Calculated properties

compound & system & functional & remark & result \\
\hline
amorphous InGaZnO4 of low density (5.53 g/cm³) & O atom (bonded to 1 In and 2 Ga; 3.11 Å from the defect) at an O vacancy holding one H (charge -1; as H on metal; the missing O was bonded to 1 In and 2 Ga; nearest metals Ga at 1.6 Å, In at 2.3 Å, Ga at 2.6 Å, Zn at 3.5 Å and Ga at 3.5 Å) & HSE06 on r2SCAN geometries & such values missed their lab check; a learned potential made the glass; metals trap two of the electrons, and in HSE06 such forms are almost never as stable as charge +1; includes a lasting rearrangement of the glass & quadrupole coupling C_Q of ¹⁷O 3.31 MHz \\
amorphous SiO2 with 4.1 OH per nm² & Hf atom (in C2H6HfO2; bonded to 2 O, and to 3 O of the surface) of the adsorbed product of the step O-H* + O-Hf(OMe)3* → (O)2Hf(OMe)2* + MeOH (earlier: Hf(OMe)4 monomer binds at O-H and loses OMe as MeOH), coverage 0.69 per nm² & PBEsol ΔSCF on r2SCAN+rVV10 geometries & not checked against measurements; one small patch, and a learned potential made the glass; the surface is metastable, as it has a lower form; the product may have lower forms; less sure for a transition metal in a compound & core-level Hf 4f7/2 binding-energy shift (relative to Hf bonded to 4 O in gaseous Hf(OMe)4) 0.93 eV \\